We ran PBE0-D3(BJ) on the gas-phase reaction Hf(OtBu)4 → Hf(OH)(OtBu)3 + Me2C=CH2 (remark: not checked against measurements) and found that its ΔH^‡(298 K), single step is 246.0 kJ mol⁻¹ and its one-step activation entropy at 298 K and 1 bar is -20 J/(mol K). We ran DD-PBE0 on HSE06 geometries on O on N's site next to interstitial H in wurtzite AlN [P63mc] (charge +1, spin 1/2, about Cs symmetry) (remark: this charge is never the stable one) and found that its sum of Al atomic spin populations is 0.07 electrons, its sum of H atomic spin populations is 0.53 electrons, its sum of N atomic spin populations is 0.38 electrons and its sum of O atomic spin populations is 0.03 electrons. We ran r2SCAN-D4//ωB97X-D3(BJ) on the gas-phase ion-pair formation e⁻ + Rh(Me-amd)(CO)2 → Rh(CO)2⁺ + Me-amd⁻ + e⁻ (Me-amd: N,N'-dimethylacetamidinato) (remark: not checked against measurements; a ground state's spin is unsure) and found that its thermochemical threshold E$_{th}$(0 K) is 10.25 eV. When a Zn atom (bonded to 4 O at 1.89 to 2.06 Å) in amorphous indium gallium zinc oxide with an atomic ratio of In:Ga:Zn = 4:2:3 (defect-free, quenched sample 1) is calculated with HSE06 on r2SCAN geometries (remark: such values missed their lab check; a learned potential made the glass), the zinc-67 quadrupolar coupling C_Q is 24.8 MHz. We ran LAK on r2SCAN geometries on an O atom (neighbours Zn at 1.99 Å (which has 3 O), Zn at 2.12 Å (5 O), Zn at 2.15 Å (4 O), Zn at 2.21 Å (4 O), In at 2.25 Å (6 O); 2.54 Å from the defect) at an O vacancy (charge +1; the missing O was bonded to 4 Zn; nearest metals Zn at 1.8 Å, Zn at 1.9 Å, Zn at 2.0 Å, Zn at 2.5 Å and Zn at 3.2 Å) in amorphous In-Zn-O with In:Zn = 1:5 (remark: not checked against measurements; a learned potential made the glass; this form is never the stable one in HSE06) and found that its isotropic component of the ¹⁷O hyperfine tensor is -25.3 MHz, its principal ¹⁷O HFCC (smallest in magnitude) is -18.0 MHz, its intermediate-magnitude principal value of the ¹⁷O hyperfine tensor is -18.3 MHz and its ¹⁷O hyperfine tensor eigenvalue of greatest magnitude is -39.6 MHz. We ran PBEsol on r2SCAN geometries on slip by 1/2[1-10] on (111) in GaP [F-43m] (in the shuffle set, with 10×10²⁰ free holes per cm³) (remark: not checked against measurements) and found that its γ$_{usf}$, relaxed parallel as well as perpendicular to the slip plane is 1229 mJ/m². We ran CCSD(T)//ωB97X-D3(BJ) on the gas-phase ligand-exchange reaction NbCl$_{5}$ + Si$_{2}$H$_{6}$ → NbHCl$_{4}$ + SiH$_{3}$SiH$_{2}$Cl (remark: not checked against measurements; its basis overbinds saddles with such heavy atoms, so the barrier is probably too low) and found that its activation enthalpy at 298 K relative to the separated reactants on the singlet surface is 69.9 kJ mol⁻¹. When gaseous AlMeBr2 (name: dibromo(methyl)aluminium) is calculated with CCSD(T)//ωB97X-D3(BJ), the first vertical ionization energy is 10.73 eV and the adiabatic IE is 10.16 eV. When the complex of RuH(O)F$_{3}$ with AlH$_{2}$F formed when RuOF$_{4}$ and AlH$_{3}$ exchange ligands in the gas phase (singlet) is calculated with ωB97X-D3(BJ), the entropy with respect to the infinitely separated reactants (298 K, 1 bar) is -138.1 J/(mol K), the r_F–Al (extra reactant–reactant bond) is 1.84 Å, the Mayer bond order for the additional inter-reactant F-Al bond is 0.54 and the q$_{Hirshfeld}$ (first reactant fragment) is -0.12 e. When RhBr3 [C2/m] is calculated with r2SCAN+rVV10//rev-vdW-DF2 (remark: not checked against measurements; has imaginary modes), the harmonic formation free energy at 200 °C relative to solid Rh and gaseous Br$_{2}$ at 1 bar is -0.477 eV atom⁻¹, the harmonic formation free energy at 300 °C relative to solid Rh and gaseous Br$_{2}$ at 1 bar is -0.415 eV atom⁻¹ and the harmonic formation free energy at 400 °C relative to solid Rh and gaseous Br$_{2}$ at 1 bar is -0.353 eV atom⁻¹. When scission of surface-bound Mo(CO)(NO) into surface-bound Mo(NO) and CO on Mo(110) is calculated with harmonic transition-state theory on optB88-vdW//rev-vdW-DF2 (remark: the same calculation in rev-vdW-DF2 missed its lab check on barriers; a ligand is bound by another atom than usual), the log10 k$_{b}$ (s⁻¹ per site, unit coverages) at 300 °C is 7.0. When Re substituting for B (Re$_{\mathrm{B}}$) in hexagonal boron nitride is calculated with HSE06, the highest stable charge q is 2 e. When the etch step (*Si)GeF3 + H2O(g) → *SiH + GeF3(OH)(g) (H2O breaking the last Ge-Si back bond) on Si(111), with one H on each top Si atom (1.15 nm² cell) is calculated with r2SCAN+rVV10 (remark: not checked against measurements), the energy change on adsorption of the intact reactant (negative if bound) is -0.37 eV, the E$_{rxn}$ (non-interacting products minus non-interacting reactants) is 0.51 eV, the reaction energy from separated reactants to adsorbed products is 0.24 eV and the E$_{des}$ of the gaseous product is 0.26 eV. When the reaction O-H* + MoOF4 → O-MoOF3* + HF at a full inhibitor layer of acetylacetone (enol) (bound by Hacac + OH* → C5H7O2* + H2O; 3.6 per nm²), less one molecule per cell, on non-crystalline Al$_{2}$O$_{3}$ with 7.2 surface OH groups per square nanometer (1.11 nm² cell, gas at 10 Pa) is calculated with transition-state theory on HSE06-D3(BJ)//r2SCAN+rVV10 (remark: not checked against measurements; from a constrained structure, not a true saddle; one patch of a glass that a learned potential made; the slab has a lower form; the top may be a constrained point on the way into the layer; with estimated vibrations), the Arrhenius activation energy for reaction from the adsorbed state (400 °C) is 0.76 eV, the log10 of the rate constant from the adsorbed state in s⁻¹ at 400 °C is 7.6, the log10 of the backward rate constant (s⁻¹) at 400 °C is 4.5 and the log10 of the reaction probability at 400 °C is -2.3. When gaseous Sn(OtBu)2⁻ (doublet, anion of: bis(tert-butoxo)tin) is calculated with ωB97X-D3(BJ), the vibrational zero-point energy is 6.801 eV. We ran r2SCAN+rVV10 on the reaction In* + Al(CH3)3(g) → [1 Al in In's place]* + In(CH3)3(g) at a top In atom (originally bonded to 5 O) on clean bixbyite In$_{2}$O$_{3}$(111) (1.78 nm² cell) (remark: not checked against measurements) and found that its ΔE$_{rxn}$ of the conversion is -1.47 eV. When the deposition of Rh(s) from RhF$_{6}$(g) and 3/2 CH$_{3}$OH(g), releasing 3/2 CO(g) and 6 HF(g) is calculated with rev-vdW-DF2 (remark: this method missed its lab check, putting depositions too far uphill), the electronic contribution to the reaction energy is -4.93 eV, the ΔG at 200 °C with each gas at 1 bar is -8.56 eV, the ΔG at 300 °C with each gas at 1 bar is -9.26 eV and the ΔG at 400 °C with each gas at 1 bar is -9.96 eV. We ran harmonic transition-state theory on r2SCAN+rVV10//rev-vdW-DF2 on the surface step NH* + O* → OH* + N* over Si-terminated Mo$_{3}$Si(110) (remark: the same calculation in rev-vdW-DF2 missed its lab check on barriers) and found that its 200 °C forward rate constant per site at unit coverages, log10(k/s⁻¹) is 6.4, its 300 °C forward rate constant per site at unit coverages, log10(k/s⁻¹) is 7.9, its 400 °C forward rate constant per site at unit coverages, log10(k/s⁻¹) is 8.6 and its log10 k$_{b}$ (s⁻¹ per site, unit coverages) at 300 °C is 13.0. We ran r2SCAN+rVV10 on a free-standing (100) film of 8 cation layers cut from tetragonal (P42/nmc) HfO2 (indexed on a 3.6 × 3.6 × 5.2 Å cell, at -3% biaxial strain, bare) (remark: not checked against measurements; the film left that phase as it relaxed, and what it became depends on the search) and found that its layer-resolved ECoN averaged over both slab faces, cation layer 1 from the surface is 5.0, its layer-resolved ECoN averaged over both slab faces, cation layer 2 from the surface is 6.6, its layer-resolved ECoN averaged over both slab faces, cation layer 3 from the surface is 6.5 and its layer-resolved ECoN averaged over both slab faces, cation layer 4 from the surface is 6.6. We ran RPBE-D3//r2SCAN+rVV10 on Si2Cl6 adsorbed on fluorinated wurtzite ZnO(10-10), with 11.9 F per nm² (coverage 0.75 per nm², reacted: split into Si2Cl4 (on F and O) and 2 × Cl (on Zn), 2 Si-Cl bonds opened) (remark: not checked against measurements; the surface is metastable, as it has a lower form; other products may be lower) and found that its reactive chemisorption energy, gas-phase reference (negative = exothermic) is -0.77 eV. When magnesium-doped wurtzite ZnO (33.3% of cation sites) ((0001) film at +3% biaxial strain, one quasi-random Zn32Mg16O48 cell) is calculated with PBEsol (remark: not checked against measurements), the k$_{t}$^2 is 29.0 %. We ran rev-vdW-DF2 on H loss from CH$_{3}$OH* to give CH$_{3}$O* and H* on the N-terminated (10-11) facet of epsilon-TaN (remark: not checked against measurements) and found that its ΔE$_{rxn}$ (species adsorbed separately) is -1.81 eV. We ran r2SCAN+rVV10//rev-vdW-DF2 on the reaction NiCp(NO)(g) + Si2H6(g) → NiSi2(s) + 1/3 CpH(g) + 2/3 C2H2(g) + HCN(g) + CO(g) + 10/3 H2(g) (remark: this method missed its lab check, putting depositions too far uphill) and found that its electronic contribution to the reaction energy is 0.23 eV, its ΔG at 200 °C with each gas at 1 bar is -2.80 eV, its ΔG at 300 °C with each gas at 1 bar is -3.36 eV and its ΔG at 400 °C with each gas at 1 bar is -3.92 eV. When dissociative electron attachment to gas-phase GeClI$_{3}$ yielding I⁻ and GeClI$_{2}$ is calculated with PBE0-D3(BJ)//ωB97X-D3(BJ) (remark: not checked against measurements), the thermochemical threshold E$_{th}$(0 K) is -0.62 eV.